{"compound": "WReS4", "space_group": "Pmmn, No. 59", "system": "2D form, 3-layer", "method": "vdW-DF-cx", "work function [eV]": 4.30}
{"compound": "NaVF4", "space_group": "P21/c, No. 14", "system": "O replacing F (site 3 of 4), 1 in every 32 substituted", "method": "r2SCAN", "net spin moment of the cell [μB]": 15, "largest spin moment on one atom [μB]": 1.620}
{"compound": "Ca2Ti2SO5", "space_group": "Fmm2, No. 42", "method": "r2SCAN", "volume [Å³ per atom]": 14.0}
{"compound": "ScIn4GaN6", "space_group": "P3, No. 143", "system": "neutral Ga on the In site (site 1 of 2), 36-atom supercell, elemental reference states", "method": "GAM", "remark": "doubtful: it includes the strain energy of another functional's geometry", "formation energy [eV]": -1.45}
{"compound": "Ca3Mg4", "space_group": "P63/m, No. 176", "method": "PBEsol", "density of states within about 0.4 eV of the Fermi level [states/eV per atom]": 0.814}
{"compound": "LaCo2Ga5(0 1 0) surface", "space_group": "Immm, No. 71", "system": "film 6.8 angstroms in thickness", "method": "HSE06", "remark": "doubtful: it includes the strain energy of another functional's geometry", "surface energy [J/m²]": 1.30}
{"compound": "Pt3Cu2In", "space_group": "Cmmm, No. 65", "method": "HSE06", "theoretical band gap [eV]": 0.00}
{"compound": "MgScRhZn", "space_group": "F-43m", "system": "(110) surface, 6.8 Å film", "method": "HSE06", "work function [eV]": 3.95}
{"compound": "PdAu2Sn2Sb2", "space_group": "C2/m", "system": "(110) surface, 3.9 Å film", "method": "HISS+SOC", "remark": "doubtful: it includes the strain energy of another functional's geometry", "surface energy [J/m²]": 0.62}
{"compound": "Hf4MoWSi4", "space_group": "P4/m", "method": "HSE06", "elastic Debye temperature [K]": 389.8}
{"compound": "Pd8Ga2Ge", "space_group": "Immm, No. 71", "method": "r²SCAN+SOC", "remark": "doubtful: it includes the strain energy of another functional's geometry", "formation energy [eV per atom]": -0.47}
{"compound": "Ti3B3N(0 0 1) surface", "space_group": "Cmcm, No. 63", "system": "film 7.5 angstroms in thickness", "method": "PET-MAD-S 1.6 (machine-learned potential)", "surface energy [J/m²]": 3.52}
{"compound": "Zn2PN3", "space_group": "Cmc21, No. 36", "method": "PBEsol", "shear modulus (Hill average) [GPa]": 99.64, "Young's modulus (Hill average) [GPa]": 254.8, "Poisson's ratio (Hill average)": 0.279, "longitudinal speed of sound in a polycrystal [km/s]": 7.742, "transverse speed of sound in a polycrystal [km/s]": 4.288, "elastic Debye temperature [K]": 651.4}
{"compound": "Hg10SSeTe8", "space_group": "P1", "system": "Bi substituting for Te (site 7 of 8), 1 in 16", "method": "PBE0", "theoretical gap between filled and empty levels [eV]": 0.000}
{"compound": "CsYSnCl6", "space_group": "P312", "method": "SevenNet-0 (machine-learned potential)", "remark": "without LO-TO splitting", "highest zone-center phonon [cm⁻¹]": 239}
{"compound": "Ba2IrPdIn4", "space_group": "Amm2", "method": "HSE06", "theoretical band gap [eV]": 0.00}
{"compound": "InAl2As3", "space_group": "Cc", "system": "(010) surface, 18.5 Å film", "method": "AM05", "remark": "doubtful: it includes the strain energy of another functional's geometry", "surface energy [J/m²]": 0.65}
{"compound": "La2Cu4Ga3Sn", "space_group": "P-4m2, No. 115", "system": "neutral Cu on the Ga site (4-fold site), calculated in a cell of 30 atoms", "method": "r²SCAN+SOC", "density of states within about 0.4 eV of the Fermi level [states/eV per atom]": 0.516}
{"compound": "MgY2Sn9", "space_group": "P4/mmm, No. 123", "system": "Ti replacing Y, 1 in every 4 substituted", "method": "PBEsol", "substitution energy [eV]": 2.13}
{"compound": "Ag2ZnSiS2Se2", "space_group": "P1, No. 1", "method": "r2SCAN", "electron effective mass [electron masses]": 0.18}
{"compound": "Ti6RhCu", "space_group": "Fmmm, No. 69", "system": "Ni replacing Cu, 1 in every 4 substituted", "method": "MACE-MPA-0 (machine-learned potential)", "substitution energy [eV]": -0.61}
{"compound": "minium (Pb3O4)", "system": "Ag replacing Pb (6-fold site), 1 in every 12 substituted", "method": "r2SCAN", "lattice constant a [Å]": 8.741, "lattice constant c [Å]": 6.677, "mean distance from the doped site to its 6 nearest neighbours [Å]": 2.258, "change in volume per atom [%]": -2.989}
{"compound": "Fe5AlSi4(1 0 1) surface", "space_group": "P4/mmm, No. 123", "system": "film 5.4 angstroms in thickness", "method": "PBEsol", "work function [eV]": 4.54}
{"compound": "NbMn4P2(1 0 0) surface", "space_group": "P42/mnm, No. 136", "system": "film 13.4 angstroms in thickness", "method": "MACE-MPA-0 (machine-learned potential)", "surface energy [J/m²]": 1.95}